Computed values

SnSi2CGe2 in Imm2, ε_[010] = +2.4%, uniaxial | PET-OMAD-S (machine-learned potential) | volume per atom 19.2 Å^3/atom